Computed values

With PBEsol, we obtain for a substitutional palladium impurity at the rhodium site (Pd_Rh) in RuRhAl2 (space group P4/mmm, no. 123) (1 out of 8) a unit cell dimension a of 4.193 angstrom, a unit-cell parameter c of 2.994 angstrom, a mean dopant-site bond length (CN = 8) of 2.609 angstrom and an atomic volume change ΔΩ/Ω0 of 0.292 %.
Calculations on a slab cut parallel to the (110) plane of cesium (ca. 8 Å thick) with PBEsol yield a unit cell dimension a of 5.371 angstrom, a lattice constant b of 7.596 angstrom, an average nearest-neighbor distance of 5.365 angstrom and a separation of the outermost nuclei along the surface normal of 5.363 angstrom.
Calculations on a substitutional silicon impurity at the aluminum site (Si_Al) in a sheet of AlBP2 (1 out of 8) with PBEsol yield a unit cell dimension a of 3.473 angstrom, a lattice constant b of 6.295 angstrom, a separation of the outermost nuclei along the surface normal of 0.000 angstrom, a mean dopant-site bond length (CN = 3) of 2.156 angstrom and a per-atom area change ΔA/A0 of -0.767 %.
Calculations on a substitutional silicon impurity at the gallium site (Si_Ga) in ordered In0.75Ga0.25Te0.25Se0.75 (space group P3m1, no. 156) (1 out of 4) with PBE+D3(BJ) yield a unit cell dimension a of 4.048 angstrom, a unit-cell parameter c of 16.45 angstrom, a mean dopant-site bond length (CN = 4) of 2.447 angstrom and an atomic volume change ΔΩ/Ω0 of -0.056 %.
Calculations on substitutional vanadium in bcc molybdenum (1 out of 32) with LDA yield a unit cell dimension a of 3.104 angstrom, a mean dopant-site bond length (CN = 8) of 2.673 angstrom and an atomic volume change ΔΩ/Ω0 of -0.523 %.
In the lab, Mo3InSe3 (P63/m) shows a = 8.88, c = 4.49 Å. Calculations on Mo3InSe3 (space group P63/m, no. 176) with LDA yield a unit cell dimension a of 8.602 angstrom and a unit-cell parameter c of 4.451 angstrom.
With r2SCAN, we obtain for Cs substituting for Ac in Ac (space group Fm-3m) (6.25% Cs) a unit cell dimension a of 5.742 angstrom, a mean dopant-site bond length (CN = 12) of 4.208 angstrom and an atomic volume change ΔΩ/Ω0 of 2.563 %.
With PBEsol, we obtain for PdMg3 (space group Pm-3m, no. 221) a unit cell dimension a of 4.158 angstrom, a mass per unit volume of 4.143 g/cm^3, an average nearest-neighbor distance of 2.940 angstrom and a min. internuclear distance of 2.940 angstrom.
With PBE, we obtain for silicon dioxide (space group C2, no. 5) a unit cell dimension a of 7.698 angstrom, a lattice constant b of 12.11 angstrom and a unit-cell parameter c of 4.981 angstrom.
Calculations on BaPd2PSb (space group P4mm) with PBE yield a unit cell dimension a of 4.414 angstrom, a unit-cell parameter c of 6.106 angstrom, a mass per unit volume of 7.021 g/cm^3, an average nearest-neighbor distance of 2.713 angstrom and an avg. distance from Sb to its 5 NNs of 2.746 angstrom.
With r2SCAN, we obtain for a substitutional indium impurity at the tin site (In_Sn) (site 2 of 4) in Sn2Ge2C (space group Cm, no. 8) (dopant: In, 8.33%) a unit cell dimension a of 12.98 angstrom, a lattice constant b of 3.857 angstrom, a unit-cell parameter c of 9.894 angstrom, a mean dopant-site bond length (CN = 2) of 2.307 angstrom and an atomic volume change ΔΩ/Ω0 of -0.427 %.
With PBE, we obtain for CdZn4Se5 (space group R3m) a unit cell dimension a of 4.114 angstrom and a unit-cell parameter c of 50.71 angstrom.